Within rev-vdW-DF2, CF adsorbed on bare Co(0001) (coverage 1.19 per nm², intact) is found to have a shortest C-Co bond length between adsorbate and surface of 1.87 Å.
Within rev-vdW-DF2, CoCp2 adsorbed on Al/Co-terminated CoAl(110) (remark: the program warned about an electronic state) is found to have a minimum adsorbate–surface C–Co distance of 2.06 Å, a minimum adsorbate–surface H–Co distance of 1.67 Å, a largest Co-C bond length inside the adsorbate of 2.15 Å, a largest C-H bond length inside the adsorbate of 1.19 Å and a longest C–C bond in the adsorbed species of 1.47 Å.
Within rev-vdW-DF2, COS adsorbate on a clean CoSi2(111) substrate ending in a Si/Co/Si trilayer (molecular adsorbate, areal density 0.91 nm⁻²) (remark: at best metastable, as a reacted form is lower in r2SCAN+rVV10) is found to have a shortest C-Co bond length between adsorbate and surface of 1.87 Å.
CH3NHCCH2 on Co/Si-terminated CoSi(100) was studied in rev-vdW-DF2, where its minimum adsorbate–surface C–Co distance equals 2.08 Å, its minimum adsorbate–surface C–Si distance equals 1.91 Å, its d(C–C) in the adsorbate equals 1.42 Å and its largest C-N bond length inside the adsorbate equals 1.45 Å.